Computed values

Al2MgO4 [R-3, no. 148] by hybrid DFT (HSE06) => calculated band gap 5.95 eV
MgTe [P4/nmm, no. 129] by HSE06 with spin-orbit coupling => HSE06 direct–fundamental gap difference including SOC 0.00 eV, HSE06 band gap reduction due to spin-orbit coupling 0.23 eV
TbFe4As3 [C2/m] by DFT (r2SCAN) => E_f -0.40 eV/atom
ordered Ga0.75Al0.25N [Pm, no. 6] by hybrid DFT (HSE06) => cell volume per atom 11.1 Å3/atom
In3Cs2 [I4/mmm, no. 139] by DFT (r2SCAN) => E_f -0.31 eV/atom
ordered ZnSb0.5As0.5 [Pca21, no. 29] by r²SCAN+rVV10 => cell volume per atom 21.5 Å3/atom
CdCsSb [P4/nmm, no. 129] by r²SCAN+rVV10 => E_f -0.54 eV/atom
hexagonal PbPt by anisotropic Eliashberg theory in r²SCAN => Tc within anisotropic Migdal-Eliashberg theory at the r2SCAN level 2.9 K
AlCuO2(101) slab [I-42d, no. 122] by DFT (r2SCAN) => specific surface energy 1.22 J/m²
NiCoV2 [I4/mmm, no. 139] by OFR2 => E_f -0.18 eV/atom
V2CuO6 [P-1, no. 2] by r²SCAN+U => lowest Γ-point optical vibrational wavenumber 106 1/cm
PtSiS [Pbca, no. 61] by hybrid DFT (HSE06) => calculated direct band gap 2.06 eV, bandgap calculated with spin–orbit coupling (SOC) 1.89 eV